Simulation summary

## weberite-type TaY₃O₇ (C222₁, No. 20)
r2SCAN results
density: 6.35 g/cm³
energy above competing phases: -12 meV/atom
cohesive energy: 7.37 eV/atom

## FeLiK₃H₆ (R-3m, No. 166)
r2SCAN results
magnetic moment: 0.00 μB per atom